Au4Ba2InMgZn4 (space group C2/m, no. 12)
functional: optPBE-vdW
remark: doubtful: it includes the strain energy of another functional's geometry
formation energy: -0.49 eV per atom

AlNi2 (space group Cmc2_1, no. 36), at 2.5 GPa
functional: r²SCAN+rVV10
density of states within about 0.2 eV of the Fermi level: 0.704 states/eV per atom

AlLi2O4Rh (space group P2/m, no. 10)
functional: r2SCAN meta-GGA
formation energy: -2.19 eV per atom

Al5CoSc (space group P4/mmm, no. 123)
functional: MACE-MPA-0 (machine-learned potential)
elastic constant C44: 83.29 GPa
Poisson's ratio (Hill average): 0.235
longitudinal speed of sound in a polycrystal: 7.720 km/s
transverse speed of sound in a polycrystal: 4.545 km/s
elastic Debye temperature: 592.8 K

MoNbRhTa (space group F-43m, no. 216)
functional: DFT (PBEsol)
elastic constant C44: 91.09 GPa
Drude plasma energy (mean over directions): 5.332 eV
resistivity times mean free path, ρλ (mean over directions): 7.821 10⁻¹⁶ Ω m²
Poisson's ratio (Hill average): 0.333
longitudinal speed of sound in a polycrystal: 5.457 km/s
transverse speed of sound in a polycrystal: 2.730 km/s

HgZn3SSe3 (space group Cm)
functional: r2SCAN meta-GGA
formation energy: -0.71 eV per atom

zinc-blende SiGe (space group F-43m), at 3 GPa
functional: GFN1-xTB (tight binding)
theoretical band gap: 0.26 eV
measured: Si0.5Ge0.5 (alloy, amorphous): optical gap 1.43 eV (film, hydrogenated a-Si,Ge:H, about 50 at.% Ge, magnetron sputtered, Tauc plot)

C3Ti2V (space group P4/mmm, no. 123)
functional: r2SCAN meta-GGA
density of states within about 0.4 eV of the Fermi level: 0.330 states/eV per atom

AuBa2O6Y (space group Fm-3m, no. 225)
functional: LDA (VWN)
theoretical band gap: 1.71 eV

AlN3ScY (space group P3m1, no. 156), -0.8% uniaxial strain along [1-100]
functional: DFT (PBEsol)
remark: without LO-TO splitting
highest zone-center phonon frequency: 663 cm⁻¹

AgAl2NiRu (space group I4mm, no. 107), +2.25% biaxial strain in the (001) plane
functional: PET-OMat-S (machine-learned potential)
volume: 14.2 Å³ per atom

I6MgSr2 (space group C2/m, no. 12)
functional: r²SCAN+rVV10
remark: without LO-TO splitting
highest zone-center phonon frequency: 217 cm⁻¹

Ni3PdSi8 (space group Pm-3m, no. 221)
functional: DFT-LDA
density of states within about 0.4 eV of the Fermi level: 0.284 states/eV per atom
highest zone-centre vibration of the computed cell: 421.1 cm⁻¹
energy of mixing from NiSi2 and PdSi2 in the Fm-3m structure: 14.59 meV/atom

AuKSe (space group Cmcm, no. 63)
functional: optB86b-vdW
formation energy: -0.72 eV per atom

Ga4N3P (space group P-43m)
functional: r2SCAN meta-GGA
density: 5.465 g/cm³
mean distance to the nearest neighbour: 2.034 Å
lattice constant a: 4.746 Å
mean distance from the Ga site to its 4 nearest neighbours: 2.059 Å

half-Heusler BiLaPd
functional: DFT-LDA
volume: 26.1 Å³ per atom